amorphous InGaZnO4, O atom (bonded to 1 In, 1 Ga and 2 Zn; 2.43 Å from the defect) at interstitial H (charge -1; as H on metal; nearest metals Zn at 1.7 Å, In at 1.9 Å, Zn at 2.6 Å, Zn at 3.4 Å and Ga at 3.4 Å) | HSE06 on r²SCAN geometries (remark: such values missed their lab check; a learned potential made the glass; usually not the lowest form at this charge) | quadrupole coupling C_Q of ¹⁷O -2.07 MHz